Computed values

r2SCAN+rVV10 run on (101) surface of α-cristobalite SiO₂ with 4.9 Q³ silanols/nm², band of the C-C stretch of CH bonded to two C and Ru (the lower in wavenumber of 2 such; one mode per cell) at the reacting site before the step O-Ru(C5H5)(CO)2* + H2O → O-Ru(OH)(CO)2* + CpH (earlier: RuCpEt(CO)2 binds at O-H and loses Et as C2H6), simulation cell of 1.6 nm² finished: avg. bond length (stretching bonds) = 1.426 Å, Cartesian IFC between the bonded atoms in the bond direction = 28.0 eV/Å²
rev-vdW-DF2 run on a-Si₃N₄ with NH₂ and NH surface densities of 4.3 and 4.3 nm⁻², band of the antisymmetric N-C stretch of CH3 bonded to N (mixed with the rock of CH3 bonded to N; the lower in wavenumber of 2 such; one mode per cell) at the reacting site after the step N-H* + Hf(NMe2)4 → N-Hf(NMe2)3* + HNMe2, simulation cell of 1.2 nm² (remark: one small patch, and a learned potential made the glass; the product may have lower forms) finished: avg. bond length (stretching bonds) = 1.484 Å
GGA-PBEsol run on α-Al₂O₃(0001) (hydroxylated, bridging OH: 15.3 nm⁻²), band of the Al-O stretch of OH bonded to two Al (mixed with the bend of OH bonded to two Al; 3 modes per cell) at the reacting site after the step O-H* + MoCl5 → O-MoCl4* + HCl, simulation cell of 1.4 nm² (remark: the product may have lower forms) finished: avg. bond length (stretching bonds) = 1.796 Å
r2SCAN+rVV10 run on clean (111) surface of copper, band of the symmetric N-C stretch of CH3 bonded to N (one mode per cell) at the reacting site after the step SiMe3(NMe2) → SiMe3* + NMe2*, simulation cell of 0.9 nm² (remark: the product may have lower forms) finished: avg. bond length (stretching bonds) = 1.465 Å, Cartesian IFC between the bonded atoms in the bond direction = 18.3 eV/Å²
rev-vdW-DF2 run on a-InGaZnO₄ surface at a coverage of 6.9 OH/nm², band of the W-F stretch of F bonded to W (the higher in wavenumber of 2 such; one mode per cell) at the reacting site after the step O-H* + O-WF5* → (O)2WF4* + HF (earlier: WF6 binds at O-H and loses F as HF), simulation cell of 1.2 nm² (remark: one small patch, and a learned potential made the glass; the product may have lower forms) finished: avg. bond length (stretching bonds) = 1.867 Å
GGA-PBEsol run on Si(111) slab bearing a single chemisorbed OH on every top-layer atom, band of the symmetric C-H stretch of CH3 bonded to Si (3 modes per cell) at the reacting site after the step O-H* + SiMe3(NMe2) → O-SiMe3* + HNMe2, simulation cell of 1.2 nm² (remark: an idealized termination; the product may have lower forms) finished: avg. bond length (stretching bonds) = 1.104 Å
rev-vdW-DF2 run on hydroxylated m-HfO₂(001) (7.6 μ-OH per nm²), band of the O-H stretch of OH bonded to two Hf and Mo (one mode per cell) at the reacting site after the step O-H* + MoO2Cl2 → O-MoO2Cl* + HCl, simulation cell of 1.1 nm² (remark: the product may have lower forms) finished: avg. bond length (stretching bonds) = 0.977 Å
r2SCAN+rVV10 run on clean (0001) surface of ruthenium, band of the antisymmetric Ru-N stretch of N bonded to C and three Ru (2 modes per cell) at the reacting site after the step NMe2* → NMe* + CH3* (earlier: NMe2 is adsorbed alone), simulation cell of 1.0 nm² (remark: the product may have lower forms) finished: avg. bond length (stretching bonds) = 2.011 Å, Cartesian IFC between the bonded atoms in the bond direction = 9.7 eV/Å², relative contribution of the named vibration to the band = 78 %